Simulation summary

We ran DFT-PBEsol on neutral V_Pt (site 4 of 5) in tetragonal MoCoPt₁₄ [No. 123] (32-atom cell, from the pure elements) (remark: doubtful) and found that its energy of formation is 1.43 eV.

We ran r2SCAN+D3(BJ) on neutral V_Zn in trigonal Zr₂Pd₄ZnAl [No. 164] (72-atom cell, from the pure elements) and found that its energy of formation is 1.62 eV.